Simulation summary

C₁₆H₁₂BrNO₂ [P1̄, no. 2]; r2SCAN+rVV10 shifted to the HSE06 gap; threshold energy for direct absorption of 1 per micrometer: 3.79 eV; calculated absorption onset energy minus bandgap: 0.05 eV; threshold energy for direct absorption of 10 per micrometer: 3.79 eV; direct absorption coefficient at 589 nm: 0.00 per μm; photovoltaic efficiency limit of a 0.5 μm film from direct optical transitions: 0.3 %
C₄H₁₄Cl₂N₂ [P2₁/c, no. 14]; r2SCAN+rVV10 shifted to the HSE06 gap; threshold energy for direct absorption of 1 per micrometer: 7.08 eV; calculated absorption onset energy minus bandgap: 0.25 eV; threshold energy for direct absorption of 10 per micrometer: 7.26 eV; direct absorption coefficient at 589 nm: 0.00 per μm; photovoltaic efficiency limit of a 0.5 μm film from direct optical transitions: 0.0 %
KSnMoF₆ [P3, no. 143]; r2SCAN+U shifted to the HSE06 gap; threshold energy for direct absorption of 1 per micrometer: 4.16 eV; calculated absorption onset energy minus bandgap: 0.08 eV; threshold energy for direct absorption of 10 per micrometer: 4.82 eV; direct absorption coefficient at 589 nm: 0.00 per μm; photovoltaic efficiency limit of a 0.5 μm film from direct optical transitions: 0.0 %
Na₂Fe(SO₄)F₃ [P2₁/m, no. 11]; r2SCAN+U shifted to the HSE06 gap; threshold energy for direct absorption of 1 per micrometer: 3.90 eV; calculated absorption onset energy minus bandgap: 0.05 eV; threshold energy for direct absorption of 10 per micrometer: 4.16 eV; direct absorption coefficient at 589 nm: 0.00 per μm; photovoltaic efficiency limit of a 0.5 μm film from direct optical transitions: 0.1 %
Ca₆PN₂I₃ [C2/m, no. 12]; r2SCAN+rVV10 shifted to the HSE06 gap; threshold energy for direct absorption of 1 per micrometer: 3.10 eV; calculated absorption onset energy minus bandgap: 0.12 eV; threshold energy for direct absorption of 10 per micrometer: 3.40 eV; direct absorption coefficient at 589 nm: 0.00 per μm; photovoltaic efficiency limit of a 0.5 μm film from direct optical transitions: 3.6 %
RbLiZrF₆ [P3̄1c, no. 163]; r2SCAN shifted to the HSE06 gap; threshold energy for direct absorption of 1 per micrometer: 9.39 eV; calculated absorption onset energy minus bandgap: 0.02 eV; threshold energy for direct absorption of 10 per micrometer: 9.64 eV; direct absorption coefficient at 589 nm: 0.00 per μm; photovoltaic efficiency limit of a 0.5 μm film from direct optical transitions: 0.0 %
C₁₀H₈Cl₂CuN₂ [P1̄, no. 2]; r2SCAN+rVV10 shifted to the HSE06 gap; threshold energy for direct absorption of 1 per micrometer: 3.84 eV; calculated absorption onset energy minus bandgap: 0.57 eV; threshold energy for direct absorption of 10 per micrometer: 4.54 eV; direct absorption coefficient at 589 nm: 0.00 per μm; photovoltaic efficiency limit of a 0.5 μm film from direct optical transitions: 0.5 %
RbAgCu2Cl4 [I222]; r2SCAN+rVV10 shifted to the HSE06 gap; threshold energy for direct absorption of 1 per micrometer: 4.37 eV; calculated absorption onset energy minus bandgap: 1.08 eV; threshold energy for direct absorption of 10 per micrometer: 4.89 eV; direct absorption coefficient at 589 nm: 0.00 per μm; photovoltaic efficiency limit of a 0.5 μm film from direct optical transitions: 0.0 %
AcZnIO₆ [P312, no. 149]; r2SCAN shifted to the HSE06 gap; threshold energy for direct absorption of 1 per micrometer: 4.88 eV; calculated absorption onset energy minus bandgap: 0.80 eV; threshold energy for direct absorption of 10 per micrometer: 5.69 eV; direct absorption coefficient at 589 nm: 0.00 per μm; photovoltaic efficiency limit of a 0.5 μm film from direct optical transitions: 0.0 %
LaSF [Pnma]; r2SCAN shifted to the HSE06 gap; threshold energy for direct absorption of 1 per micrometer: 4.23 eV; calculated absorption onset energy minus bandgap: 0.16 eV; threshold energy for direct absorption of 10 per micrometer: 4.50 eV; direct absorption coefficient at 589 nm: 0.00 per μm; photovoltaic efficiency limit of a 0.5 μm film from direct optical transitions: 0.0 %
C₁₂H₁₃FO₄ [P2₁, no. 4]; r2SCAN+rVV10 shifted to the HSE06 gap; threshold energy for direct absorption of 1 per micrometer: 4.69 eV; calculated absorption onset energy minus bandgap: 0.19 eV; threshold energy for direct absorption of 10 per micrometer: 4.75 eV; direct absorption coefficient at 589 nm: 0.00 per μm; photovoltaic efficiency limit of a 0.5 μm film from direct optical transitions: 0.0 %
Tl₃ZnCl₅ [I4/mcm, no. 140]; r2SCAN+rVV10 shifted to the HSE06 gap; threshold energy for direct absorption of 1 per micrometer: 4.12 eV; calculated absorption onset energy minus bandgap: 0.06 eV; threshold energy for direct absorption of 10 per micrometer: 4.67 eV; direct absorption coefficient at 589 nm: 0.00 per μm; photovoltaic efficiency limit of a 0.5 μm film from direct optical transitions: 0.0 %
Cs2TbYS4 [P-3m1]; r2SCAN+rVV10 shifted to the HSE06 gap (remark: 4f levels left out); threshold energy for direct absorption of 1 per micrometer: 3.75 eV; calculated absorption onset energy minus bandgap: 0.66 eV; threshold energy for direct absorption of 10 per micrometer: 3.90 eV; direct absorption coefficient at 589 nm: 0.00 per μm; photovoltaic efficiency limit of a 0.5 μm film from direct optical transitions: 0.3 %
Cs₃RbTe₂O₈ [P3̄m1, no. 164]; r2SCAN shifted to the HSE06 gap; threshold energy for direct absorption of 1 per micrometer: 5.30 eV; calculated absorption onset energy minus bandgap: 0.36 eV; threshold energy for direct absorption of 10 per micrometer: 5.63 eV; direct absorption coefficient at 589 nm: 0.00 per μm; photovoltaic efficiency limit of a 0.5 μm film from direct optical transitions: 0.0 %
C₁₀H₁₀N₈Ni [P1̄, no. 2]; r2SCAN+rVV10 shifted to the HSE06 gap; threshold energy for direct absorption of 1 per micrometer: 3.60 eV; calculated absorption onset energy minus bandgap: 0.03 eV; threshold energy for direct absorption of 10 per micrometer: 4.23 eV; direct absorption coefficient at 589 nm: 0.00 per μm; photovoltaic efficiency limit of a 0.5 μm film from direct optical transitions: 0.5 %
TlZnAlF₆ [Imma, no. 74]; r2SCAN shifted to the HSE06 gap; threshold energy for direct absorption of 1 per micrometer: 7.07 eV; calculated absorption onset energy minus bandgap: 0.37 eV; threshold energy for direct absorption of 10 per micrometer: 7.46 eV; direct absorption coefficient at 589 nm: 0.00 per μm; photovoltaic efficiency limit of a 0.5 μm film from direct optical transitions: 0.0 %
Mg₃(TeO₃)₂Br₂ [C2/m, no. 12]; r2SCAN+rVV10 shifted to the HSE06 gap; threshold energy for direct absorption of 1 per micrometer: 4.69 eV; calculated absorption onset energy minus bandgap: 0.22 eV; threshold energy for direct absorption of 10 per micrometer: 4.88 eV; direct absorption coefficient at 589 nm: 0.00 per μm; photovoltaic efficiency limit of a 0.5 μm film from direct optical transitions: 0.0 %
Fe₂(OH)₃Cl [C2/m, no. 12]; r2SCAN+U shifted to the HSE06 gap; threshold energy for direct absorption of 1 per micrometer: 3.55 eV; calculated absorption onset energy minus bandgap: 0.47 eV; threshold energy for direct absorption of 10 per micrometer: 6.14 eV; direct absorption coefficient at 589 nm: 0.00 per μm; photovoltaic efficiency limit of a 0.5 μm film from direct optical transitions: 0.6 %
Rb2KTlI4 [P2/m]; r2SCAN+rVV10 shifted to the HSE06 gap; threshold energy for direct absorption of 1 per micrometer: 4.31 eV; calculated absorption onset energy minus bandgap: 0.07 eV; threshold energy for direct absorption of 10 per micrometer: 4.76 eV; direct absorption coefficient at 589 nm: 0.00 per μm; photovoltaic efficiency limit of a 0.5 μm film from direct optical transitions: 0.0 %
corundum-type Co₂O₃; r2SCAN+U shifted to the HSE06 gap; threshold energy for direct absorption of 1 per micrometer: 3.73 eV; calculated absorption onset energy minus bandgap: 0.09 eV; threshold energy for direct absorption of 10 per micrometer: 3.76 eV; direct absorption coefficient at 589 nm: 0.00 per μm; photovoltaic efficiency limit of a 0.5 μm film from direct optical transitions: 0.4 %
CaCrTeO₆ [P3̄1c, no. 163]; r2SCAN shifted to the HSE06 gap; threshold energy for direct absorption of 1 per micrometer: 2.87 eV; calculated absorption onset energy minus bandgap: 0.05 eV; threshold energy for direct absorption of 10 per micrometer: 2.92 eV; direct absorption coefficient at 589 nm: 0.00 per μm; photovoltaic efficiency limit of a 0.5 μm film from direct optical transitions: 3.6 %
Li₄Ca₃Si₂N₆ [C2/m, no. 12]; r2SCAN shifted to the HSE06 gap; threshold energy for direct absorption of 1 per micrometer: 3.61 eV; calculated absorption onset energy minus bandgap: 0.09 eV; threshold energy for direct absorption of 10 per micrometer: 4.61 eV; direct absorption coefficient at 589 nm: 0.00 per μm; photovoltaic efficiency limit of a 0.5 μm film from direct optical transitions: 0.8 %
PbFCl-type SmOCl; r2SCAN shifted to the HSE06 gap (remark: 4f levels left out); threshold energy for direct absorption of 1 per micrometer: 6.82 eV; calculated absorption onset energy minus bandgap: 0.61 eV; threshold energy for direct absorption of 10 per micrometer: 7.06 eV; direct absorption coefficient at 589 nm: 0.00 per μm; photovoltaic efficiency limit of a 0.5 μm film from direct optical transitions: 0.0 %
BaPdNpO₆ [P3̄1c, no. 163]; r2SCAN shifted to the HSE06 gap; threshold energy for direct absorption of 1 per micrometer: 2.92 eV; calculated absorption onset energy minus bandgap: 0.05 eV; threshold energy for direct absorption of 10 per micrometer: 3.95 eV; direct absorption coefficient at 589 nm: 0.00 per μm; photovoltaic efficiency limit of a 0.5 μm film from direct optical transitions: 5.4 %
C₅H₆N₂O₅ [P1̄, no. 2]; r2SCAN+rVV10 shifted to the HSE06 gap; threshold energy for direct absorption of 1 per micrometer: 3.69 eV; calculated absorption onset energy minus bandgap: 0.15 eV; threshold energy for direct absorption of 10 per micrometer: 3.70 eV; direct absorption coefficient at 589 nm: 0.00 per μm; photovoltaic efficiency limit of a 0.5 μm film from direct optical transitions: 0.6 %
MnN₂Br₂ [C2/m, no. 12]; r2SCAN+rVV10 shifted to the HSE06 gap; threshold energy for direct absorption of 1 per micrometer: 4.72 eV; calculated absorption onset energy minus bandgap: 0.05 eV; threshold energy for direct absorption of 10 per micrometer: 5.15 eV; direct absorption coefficient at 589 nm: 0.00 per μm; photovoltaic efficiency limit of a 0.5 μm film from direct optical transitions: 0.0 %
SrIn₂As₂O₇ [R32, no. 155]; r2SCAN shifted to the HSE06 gap; threshold energy for direct absorption of 1 per micrometer: 4.43 eV; calculated absorption onset energy minus bandgap: 0.14 eV; threshold energy for direct absorption of 10 per micrometer: 4.55 eV; direct absorption coefficient at 589 nm: 0.00 per μm; photovoltaic efficiency limit of a 0.5 μm film from direct optical transitions: 0.0 %
C18H16ClN3O2 [P-1]; r2SCAN+rVV10 shifted to the HSE06 gap; threshold energy for direct absorption of 1 per micrometer: 3.93 eV; calculated absorption onset energy minus bandgap: 0.06 eV; threshold energy for direct absorption of 10 per micrometer: 4.15 eV; direct absorption coefficient at 589 nm: 0.00 per μm; photovoltaic efficiency limit of a 0.5 μm film from direct optical transitions: 0.1 %
LaV2O6(IO3) [Pbcm]; r2SCAN shifted to the HSE06 gap; threshold energy for direct absorption of 1 per micrometer: 4.04 eV; calculated absorption onset energy minus bandgap: 0.09 eV; threshold energy for direct absorption of 10 per micrometer: 4.40 eV; direct absorption coefficient at 589 nm: 0.00 per μm; photovoltaic efficiency limit of a 0.5 μm film from direct optical transitions: 0.0 %
SrGeV₂O₈ [C2/c, no. 15]; r2SCAN shifted to the HSE06 gap; threshold energy for direct absorption of 1 per micrometer: 4.97 eV; calculated absorption onset energy minus bandgap: 0.23 eV; threshold energy for direct absorption of 10 per micrometer: 5.07 eV; direct absorption coefficient at 589 nm: 0.00 per μm; photovoltaic efficiency limit of a 0.5 μm film from direct optical transitions: 0.0 %
CsTaV2O8 [P21/m]; r2SCAN shifted to the HSE06 gap; threshold energy for direct absorption of 1 per micrometer: 4.35 eV; calculated absorption onset energy minus bandgap: 0.13 eV; threshold energy for direct absorption of 10 per micrometer: 4.65 eV; direct absorption coefficient at 589 nm: 0.00 per μm; photovoltaic efficiency limit of a 0.5 μm film from direct optical transitions: 0.0 %
6H-CdI₂ [P3̄m1, no. 164]; r2SCAN+rVV10 shifted to the HSE06 gap; threshold energy for direct absorption of 1 per micrometer: 3.60 eV; calculated absorption onset energy minus bandgap: 0.45 eV; threshold energy for direct absorption of 10 per micrometer: 4.05 eV; direct absorption coefficient at 589 nm: 0.00 per μm; photovoltaic efficiency limit of a 0.5 μm film from direct optical transitions: 1.0 %